Simulation summary

Crystal & Case & Method & Remark & Result \\
\hline
dissociation step *Ru(PF3)5 → *Ru(PF3)4 + *PF3 on I/Ru(0001) with 2.5 I atoms per nm² already on the surface & surface cell area 1.59 nm² & harmonic transition-state theory on RPBE//rev-vdW-DF2 & the layer has a lower arrangement that the search missed; the search may have missed a lower arrangement of the layer; the saddle is mainly another motion than the bond's breaking; may be too fast, as any rise to the separated fragments isn't counted; a reactant or product has no intact minimum; further bonds break past the saddle; the reactant is unbound in this method, so this means little & log10 k_fwd (s⁻¹) at 200 °C -6.7; log10 k_fwd (s⁻¹) at 300 °C -3.6; log10 k_fwd (s⁻¹) at 400 °C -1.3 \\
step SiH4* + Cl* → SiH3* + HCl* on Mo(110) with a preadsorbed Cl coverage of 8.9 nm⁻² & surface cell area 1.12 nm² & harmonic transition-state theory on r²SCAN+rVV10//rev-vdW-DF2 & the same calculation in rev-vdW-DF2 missed its lab check on clean surfaces' barriers; an adsorbed state may be short-lived; it may split as it lands; a lower path, on which other bonds change too, may exist; only an estimate, as no saddle converged & log10 of the forward reaction rate per site in s⁻¹ at unit coverages and 200 °C -10.1; log10 of the forward reaction rate per site in s⁻¹ at unit coverages and 300 °C -6.5; log10 of the forward reaction rate per site in s⁻¹ at unit coverages and 400 °C -4.0 \\
CH3CH2CH2C* → CH3CH2CHC* + H* on Rh(111) & - & harmonic transition-state theory on r²SCAN+rVV10//rev-vdW-DF2 & the same calculation in rev-vdW-DF2 missed its lab check on barriers; the slab's lower magnetic state isn't used & log10 k_fwd (s⁻¹) at 200 °C 7.0; log10 k_fwd (s⁻¹) at 300 °C 8.1; log10 k_fwd (s⁻¹) at 400 °C 8.8; log10(k_rev/s⁻¹) at 300 °C, per site at unit coverages 6.6 \\
H atom transfer from adsorbed CH3OH to the Si-terminated (112) surface of tetragonal MoSi2, leaving CH3O* & - & harmonic transition-state theory on rev-vdW-DF2 & this method missed its lab check on barriers & log10 k_fwd (s⁻¹) at 200 °C 10.0; log10 k_fwd (s⁻¹) at 300 °C 10.5; log10 k_fwd (s⁻¹) at 400 °C 10.8; log10(k_rev/s⁻¹) at 300 °C, per site at unit coverages -1.9; log₁₀ of the surface reaction probability per collision from the gas phase at 300 °C -0.4 \\